[r2SCAN+rVV10] hafnium tin sulfide HfSn3S8, ultrathin sheet: electron affinity = 5.80 eV
[PBEsol] wurtzite MgTe (space group P63mc), (10-10) surface, 12.0 Å film: electron affinity = 3.63 eV
[r2SCAN] tin fluoride SnF2 (space group P41212), (001) surface plane, slab thickness = 10.6 Å: electron affinity = 2.30 eV
[r2SCAN] Ca3S2Se (space group P-6m2), (11-20) surface, 8.0 Å film: electron affinity = 2.11 eV
[r2SCAN] BN, slab cut parallel to the (110) plane, ca. 8 Å thick, outermost boron exchanged for aluminum: electron affinity = 2.48 eV
[HSE06@PBE] (010) ordered In0.8Ga0.2P0.8As0.2 surface (space group Cm), slab thickness = 6.2 Å: electron affinity = 4.47 eV
[LAK] ordered GeS0.5Se0.5 (space group P21/m), ultrathin sheet, 1L: electron affinity = 3.04 eV
[HSE06@PBE] palladium phosphide PdP2 (space group C2/c), (100) surface plane, slab thickness = 5.9 Å (remark: doubtful: the step to a band edge, which was taken from another method's bands, may not hold here): electron affinity = 4.86 eV
[revPBE] (001) rock salt PbSe surface (space group Fm-3m), slab thickness = 15.4 Å: electron affinity = 3.52 eV [expt.: PbSe (Fm-3m): electron affinity = 4.2 eV]
[PBE+D3] magnesium oxide MgO, slab cut parallel to the (001) plane, ca. 8 Å thick, outermost magnesium exchanged for zinc: electron affinity = 3.49 eV
[PBE] Li4WO4 (space group I4/m), (101) surface, 5.9 Å film: electron affinity = 2.27 eV
[rev-vdW-DF2] (11-20) ordered Al0.75In0.25As0.25Sb0.75 surface (space group R3m), slab thickness = 17.3 Å: electron affinity = 4.30 eV
[PBE] (11-20) ordered Ga0.5Al0.5N surface (space group P3m1), slab thickness = 6.3 Å: electron affinity = 3.68 eV
[PBE+D3] (100) rutile SnO2 surface, slab thickness = 7.2 Å: electron affinity = 6.85 eV [expt.: SnO2 (P42/mnm): electron affinity = 4.8 eV]
[HSE06] (100) Cu3BrI2 surface (space group Imm2), slab thickness = 6.3 Å: electron affinity = 3.77 eV
[WC] wurtzite HgS (space group P63mc), (10-10) surface, 3.6 Å film: electron affinity = 3.87 eV
[PBEsol] (001) ordered Zr0.5Ti0.5O2 surface (space group P2/c), slab thickness = 7.6 Å: electron affinity = 3.74 eV
[r2SCAN] (010) ordered In0.2Ga0.8P0.6As0.4 surface (space group Cm), slab thickness = 7.9 Å: electron affinity = 4.00 eV
[r2SCAN+rVV10] VCrP2Se8 (space group C2), ultrathin sheet, N = 2 layers: electron affinity = 5.24 eV
[PBE+D3] (11-20) ordered CdSe0.5Te0.5 surface (space group R3m), slab thickness = 8.9 Å: electron affinity = 4.02 eV
[optB88-vdW] indium gallium arsenide In2GaAs3 (space group P3m1), (11-20) surface plane, slab thickness = 6.3 Å: electron affinity = 4.61 eV
[PBEsol] (111) vacancy-ordered double perovskite Cs2SnBr6 surface, slab thickness = 12.5 Å: electron affinity = 4.73 eV
[TPSS] (010) AlBN2 surface (space group Pmc21), slab thickness = 20.1 Å: electron affinity = 3.04 eV
[PBEsol+D3(BJ)] ZnSe, (110) film, about 8 Å thick: electron affinity = 3.78 eV
[r2SCAN] sodium indium cobalt oxide Na3In2CoO6 (space group C2/m), (010) surface plane, slab thickness = 14.1 Å: electron affinity = 2.90 eV
[r2SCAN] (010) M'-LuTaO4 surface, slab thickness = 10.8 Å: electron affinity = 3.47 eV
[rVV10] GeSb2Se2Te2 (space group R3m), ultrathin sheet, 1L (remark: doubtful): electron affinity = 5.49 eV
[r2SCAN] (11-20) wurtzite CdTe surface (space group P63mc), slab thickness = 9.2 Å: electron affinity = 3.62 eV [expt.: CdTe (cubic, F-43m): electron affinity = 4.28 eV]
[PBE+D3(BJ)] GePbCSn (space group R3m), (11-20) surface, 8.1 Å film: electron affinity = 4.02 eV
[PBE+D3(BJ)] (110) rutile-type SiO2 surface, slab thickness = 15.0 Å: electron affinity = 4.06 eV [expt.: SiO2 (amorphous): electron affinity = 0.9 eV (298 K)]
[PBEsol] barium zinc arsenide BaZn2As2, slab cut parallel to the (101) plane, thickness ≈ 12 Å, indices referred to the ordered cell: electron affinity = 4.12 eV
[PBE+D3(BJ)] (100) ordered Ga0.8Al0.2As surface (space group Imm2), slab thickness = 6.0 Å: electron affinity = 4.62 eV